First-principles data

Task: estimate the ωB97M-V//ωB97X-D3(BJ) result for the gas-phase dissociative electron attachment e⁻ + Si(O)HMe → Si(O)Me⁻ + H (remark: not checked against measurements).
Answer: Eth (thermochemical, 0 K) 1.66 eV

Q: What does B2GP-PLYP-D3(BJ)//ωB97X-D3(BJ) give for dissociative electron attachment to gas-phase AsS yielding S⁻ and As (remark: not checked against measurements)?
A: The Eth (thermochemical, 0 K) is 1.92 eV.

Q: What does detailed balance with unit sticking on RPBE//rev-vdW-DF2 give for NO adsorbed on N/Ti-terminated TiN(100) (remark: the same calculation in rev-vdW-DF2 missed its lab check on binding energies)?
A: The log10 of the thermal desorption rate constant k_des in s⁻¹ at 200 °C is 4.1, the log10 of the thermal desorption rate constant k_des in s⁻¹ at 300 °C is 6.3 and the log10 of the thermal desorption rate constant k_des in s⁻¹ at 400 °C is 7.9.

Q: What does RPBE give for an O vacancy near the interface of SiO2 on Si0.75Ge0.25(001) at the in-plane lattice constant of Si (5.7 Å into the amorphous SiO2 from interface 1, total charge 0, reaction: Si-Si + H2 → Si-H + H-Si) (remark: one path at one site in one model; not checked against measurements)?
A: The ΔE‡ (forward) is 1.75 eV, the reverse energy barrier is 2.89 eV and the reaction energy ΔEr (EFS − EIS) is -1.14 eV.

Task: estimate the r2SCAN+rVV10 result for one HCl molecule in amorphous carbon-doped silicon oxide (SiCOH) with a methyl/Si molar ratio of unity (represented by Si22C22O33H66) (static geometry at the minimum-energy site of one simulation cell, centre 2.69 Å from the closest atom of the guest-free glass, closest contact H···O = 1.84 Å) (remark: the glass is a bond-switching model).
Answer: ω_harm of the guest (highest mode, fixed host) 2580 cm⁻¹, ω_harm of the guest (2nd highest mode, fixed host) 530 cm⁻¹, 3rd largest harmonic wavenumber of the guest species with the host immobilized 440 cm⁻¹, 4th highest harmonic frequency of the guest (host atoms fixed) 120 cm⁻¹, 5th highest harmonic frequency of the guest (host atoms fixed) 90 cm⁻¹ and 6th highest harmonic frequency of the guest (host atoms fixed) 70 cm⁻¹

Task: estimate the r²SCAN result for a Ga atom (bonded to 5 O; 2.48 Å from the defect) at an O vacancy (charge 0; the missing O was bonded to 2 Ga and 1 Zn; nearest metals Zn at 1.5 Å, Ga at 1.6 Å, Ga at 2.3 Å, Ga at 2.5 Å and Ga at 3.4 Å) in non-crystalline In–Ga–Zn oxide with [In]:[Ga]:[Zn] = 2:1:1 (remark: such values missed their lab check; a learned potential made the glass).
Answer: C_Q (e²qQ/h) of ⁷¹Ga -10.1 MHz and electric field gradient asymmetry parameter 0.84

Q: What does HISS give for a threefold-coordinated As with a dangling bond (bonded to one Al, one Ga and one In) near the interface of Al2O3 on As-terminated (001) In0.5Ga0.5As (1.1 Å into the In0.5Ga0.5As from interface 1, the upper As-terminated (001) face of In0.5Ga0.5As against Al2O3, total charge 0, reaction: As• + H2 → As-H + H) (remark: one path at one site in one model; the released atom ends up bonded, not free; not checked against measurements)?
A: The reaction energy ΔEr (EFS − EIS) is -0.38 eV.

Task: estimate the r2SCAN-D4//ωB97X-D3(BJ) result for the gas-phase dissociative electron attachment e⁻ + P2 → P⁻ + P (parent molecule: diphosphorus) (remark: not checked against measurements).
Answer: Eth (thermochemical, 0 K) 4.06 eV

Q: What does CCSD(T)//PBE0-D3(BJ) give for the gas-phase reaction AlH2(NEt2) → AlH(NEt2) + H (remark: not checked against measurements)?
A: The bond dissociation enthalpy at 298 K is 360.6 kJ mol⁻¹.

Task: estimate the vdW-DF2 result for adsorbed N2O on bare Ru(0001) (coverage 0.99 per nm², reacted: split into N2 (on Ru) and O (on Ru), 1 N-O bond opened) (remark: the same calculation in r2SCAN+rVV10 missed its lab check; other products may be lower).
Answer: reactive chemisorption energy, gas-phase reference (negative = exothermic) -4.04 eV

Task: estimate the PBEsol result for layered hexagonal (held flat) Al0.75Sc0.25N with Si on 12.5% of the cation sites and compensating vacancies on 4.17% of the cation sites (stress-free, one quasi-random Al28Sc12Si6N48 cell) (remark: not checked against measurements).
Answer: a-axis lattice constant 3.387 angstrom and c-axis lattice constant 4.240 angstrom

Q: What does r2SCAN + T-matrix and Boltzmann transport give for sulfur incorporated on the phosphorus sublattice in zinc-blende AlP [F-43m] (net charge +1 per defect, number density 1 x 10^20/cm^3, scattering by free charge carriers excluded) (remark: this method missed its lab check on dopants that give free carriers; the defect's scattering is probably a little low)?
A: The LTC at room temperature with the defect modelled solely by changes in interatomic force constants is 98.0 W/m·K.

Q: What does transition-state theory on ωB97M-V//r2SCAN+rVV10 give for the reaction [C2H3O2]* + Ru(acac)2(CO)2 → [C2H3O2]Ru(acac)2(CO)* + CO (Ru(acac)2(CO)2 = bis(acetylacetonato)dicarbonylruthenium) at a full inhibitor layer of acetic acid (bound by AcOH + OH* → C2H3O2* + H2O; 3.4 per nm²) on amorphous SiO2 with 4.1 OH/nm² (1.45 nm² surface unit cell, gas-phase pressure of 10 Pa) (remark: not checked against measurements; an unconfirmed saddle; crowded by its periodic images; one patch of a glass that a learned potential made; the separated products may be too high; the slab has a lower form; with estimated vibrations)?
A: The log10 of the net rate per site in s⁻¹ at 150 °C, for this reaction in the absence of competing ones is -15.2, the log10 of the net rate per site in s⁻¹ at 250 °C, for this reaction in the absence of competing ones is -13.1 and the log10 of the net rate per site in s⁻¹ at 350 °C, for this reaction in the absence of competing ones is -11.7.

Q: What does harmonic transition-state theory on rev-vdW-DF2 give for the surface reaction MoCl4_ads → MoCl3_ads + Cl_ads on Mo(110) with 23.2 × 10¹⁴ cm⁻² of preadsorbed B (periodic surface cell of 1.12 square nanometres) (remark: this method missed its lab check on clean surfaces' barriers; the barrier may be too low, as DFT didn't follow the whole path; may be too fast, as any rise to the separated fragments isn't counted)?
A: The log10 of the probability of reaction per surface impingement from the gas at 300 °C is 0.0.

Q: What does r²SCAN give for vacancy-assisted ruthenium migration in TaN [P-6m2] (replacing nitrogen, with a nitrogen-site vacancy as its partner)?
A: The Bader charge of Ru in the lowest-energy configuration is -1.45 e, the Ru magnetic moment in the lowest-energy configuration is 0.0 μB, the defect relaxation volume in the ground state is 15.4 Å³, the d_min(Ru-N) in the lowest-energy configuration is 2.23 angstrom and the d_min(Ru-Ta) in the lowest-energy configuration is 2.26 angstrom.

Task: estimate the RPBE on rescaled r2SCAN geometries result for a free-standing [100] nanowire (d = 0.65 nm) of CoSi [P2_13] (14-atom Co7Si7 repeat unit) (remark: not checked against measurements; partly reconstructed from the ideal cut).
Answer: per-atom excess energy E_exc vs. bulk (0 K) 0.833 eV/atom and excess energy per unit nominal surface area at 0 K 2.01 J m⁻²

Q: What does transition-state theory on rev-vdW-DF2//r2SCAN+rVV10 give for the reaction BH2* → BH* + H* (decomposition of an adsorbed fragment; the group's H moves to a surface Si atom that is three or more bonds from its site, and its B atom bonds to a surface Si atom that is two bonds from its site) at the two atoms of one dimer (Si-BH2 and Si-H) on otherwise clean 2×1-reconstructed Si(001) with one Ge atom at the closest like top site that shares no bond with the site (2.36 nm² simulation cell) (remark: r2SCAN+rVV10 missed its lab check on barriers; a bare dimer is flat rather than buckled in some state; a spin crossing wasn't calculated; a structure isn't fully relaxed; the surface rearranged as it relaxed)?
A: The lg(k/s⁻¹) at 400 °C is 0.4, the lg(k/s⁻¹) at 600 °C is 3.4, the lg(k/s⁻¹) at 800 °C is 5.3 and the lg(k/s⁻¹) at 1000 °C is 6.6.

Task: estimate the PBEsol (partly with r2SCAN force constants) + T-matrix and Boltzmann transport result for chlorine incorporated on the arsenic sublattice in zinc-blende BAs (charge state 0, 2 unpaired spins, defect concentration 1e20 cm⁻³) (remark: the same calculation in r2SCAN missed its lab check; leaves out scattering by the defect's spin or reorientation; from a small supercell, whose images affect the defect strongly).
Answer: phonon thermal conductivity at room temperature with the defect's mass mismatch but unchanged force constants 274 W/m·K and LTC at room temperature with the defect modelled solely by changes in interatomic force constants 117 W/m·K

Q: What does PBE0-D3(BJ)//ωB97X-D3(BJ) give for the gas-phase dissociative electron attachment e⁻ + CHF2CH2 → CH2=CF2 + H⁻ (parent molecule: 2,2-difluoroethyl radical) (remark: not checked against measurements)?
A: The Eth (thermochemical, 0 K) is 0.95 eV.

Q: What does r2SCAN+rVV10 give for an F atom (bonded to Hf; one of 2 alike) of intact adsorbed HfF4 on β-Si3N4(0001) with 6.0 NH2 and 6.0 NH per nm² (coverage 0.67 per nm²)?
A: The F–Hf bond length is 1.89 angstrom and the height h above the top non-H atom of the adsorbate-free slab is 3.5 angstrom.

Task: estimate the LAK on r2SCAN geometries result for an H atom (neighbours Zn at 1.65 Å (which has 4 O), Zn at 1.82 Å (5 O); nearest O at 2.73 and 2.73 Å) at interstitial H (charge -1; as H on metal; nearest metals Zn at 1.6 Å, Zn at 1.8 Å, Ga at 3.0 Å, Zn at 3.4 Å and Zn at 3.4 Å) in amorphous InGaZnO4 quenched at 3 K/ps (remark: such values missed their lab check, which had only other elements; a learned potential made the glass; usually not the lowest form at this charge; includes a lasting rearrangement of the glass).
Answer: ²H quadrupole coupling constant C_Q 0.042 MHz and electric field gradient asymmetry parameter 0.73

Task: estimate the binary-encounter-Bethe (BEB) theory on Hartree-Fock orbitals with an ωB97M-V threshold result for gaseous ZrF4(C2H4) (name: (ethylene)tetrafluorozirconium) (remark: not checked against measurements; Hartree-Fock's electronic state may differ from DFT's).
Answer: electron-impact TICS at 100 eV 11.3 Å², electron-impact TICS at 200 eV 10.1 Å², electron-impact TICS at 500 eV 6.53 Å² and electron-impact TICS at 1000 eV 4.13 Å²

Task: estimate the rev-vdW-DF2 result for cleavage of hydrogen from surface-bound SiHOH, with SiOH and H both staying adsorbed, on Mo5Si3(110) terminated by silicon (remark: the barrier may be too low, as DFT didn't follow the whole path).
Answer: length of the breaking Si-H bond in the transition state 1.90 angstrom, ν‡ (magnitude of the imaginary frequency, fixed slab) 224 cm⁻¹, net Bader charge of the adsorbate at the transition state -0.19 e and ΔZPE‡ (forward) -0.07 eV

Task: estimate the ωB97M-V//ωB97X-D3(BJ) result for OsF2⁺ formation from gaseous OsF3⁺ by neutral loss of F (remark: not checked against measurements).
Answer: energy change on dissociation at 0 K 4.09 eV

Task: estimate the r2SCAN+rVV10 result for a substrate-free ZrO2 film 8 cation layers thick, cut parallel to the (110) plane of the cubic Fm-3m crystal (H2O uptake: 3 per 36 Å² per face) (remark: not checked against measurements; the film left that phase as it relaxed, and what it became depends on the search).
Answer: ⟨dM–OH⟩ for surface μ_3-OH 2.31 angstrom, Bader group charge averaged over surface OH species with 3-fold cation coordination -0.71 e and average charge from Bader analysis for surface H2O not attached to any cation 0.00 e

Task: estimate the r2SCAN-D4//ωB97X-D3(BJ) result for electron-impact cracking of Sc(NH2)3 gas to Sc(NH2)2⁺ + NH2 + 2e⁻ (remark: not checked against measurements).
Answer: Eth (thermochemical, 0 K) 9.85 eV

Task: estimate the HSE06 on r2SCAN geometries (VASP) result for Ga_In at the ISF on the (111) plane in InP [F-43m] (0 charge state, referenced to the corresponding site in the bulk) (remark: not checked against measurements).
Answer: segregation energy in a hexagonally stacked layer 0.4 Å from the fault centre towards the cation face 0.016 eV, site energy E_site in hexagonal (ABA) stacking at a distance of 3.0 Å from the central plane of the fault in the anion-face direction 0.016 eV and relative energy of the site with local cubic stacking 3.9 Å from the fault midplane on the cation-face side 0.000 eV

Task: estimate the LDA result for (In, Sb) co-doped rutile TiO2 with 2 In and 2 Sb on Ti sites in 8 formula units (lowest arrangement found, stress-free, space group Cmmm, the ideal rutile cell's axes a ≤ b) (remark: not checked against measurements; functionals disagree on whether it's polar; undoped rutile TiO2 comes out much too soft; includes local shifts around the defects).
Answer: P_ion (formal charges) 0.0 μC/cm²

Task: estimate the RPBE + a Boltzmann size-effect model result for tetra-auricupride (CuAu) ((001) single crystal, transport along [100], fully diffuse surface scattering (p = 0)) (remark: not checked against measurements; its bulk resistivity comes from a calculation that missed its lab check; the lattice has imaginary phonons at 295 K in one or more functionals).
Answer: line resistivity at 295 K (5 nm CD, aspect ratio 1) 17.2 μΩ·cm, line resistivity at 295 K (10 nm CD, aspect ratio 1) 10.8 μΩ·cm and line resistivity at 295 K (20 nm CD, aspect ratio 1) 7.30 μΩ·cm

Task: estimate the ωB97X-D3(BJ) result for the transition state of the gas-phase reaction HfCp2Cl2 + SiH(NH2)3 → HfHCp2Cl + SiCl(NH2)3 (singlet path; second reactant: a molecular model of a hydride on nitride; surface modeled: silicon nitride).
Answer: absolute value of the imaginary frequency 77 cm⁻¹ and total Hirshfeld charge of the reactant 1 fragment 0.02 e

Q: What does r2SCAN molecular dynamics give for the recoil ejection of N from the surface of bare AlN(10-10) (kick along the outward normal to the N atom, which has 3 N-Al bonds to the surface and is outermost, 0.93 nm² cell at 0 K, one trajectory after a recoil of 11.28 eV)?
A: The peak pull-back force F_max(N) is 6.37 eV/Å, the vertical distance risen by N at the point of strongest force is 1.16 angstrom, the θ_exit (from the surface normal, as the N comes clear) is 40 degrees, the parallel kinetic energy E∥ of N on clearing the surface is 0.63 eV, the kinetic energy of the substrate when N clears the surface is 0.42 eV and the largest substrate-atom displacement u_max at the instant the emitted N gets clear is 0.71 angstrom.

Q: What does r2SCAN+rVV10 give for substitutional Cr on the N site (Cr_N) in freestanding monolayer h-BN (remark: depends on the cell's size; a lower bound, as the guest's own compounds aren't counted; not checked against measurements)?
A: The E_f (q = 0, B-rich, μ_Cr = μ(bcc Cr)) is 7.03 eV and the E_f (q = 0, N-rich, μ_Cr = μ(bcc Cr)) is 9.72 eV.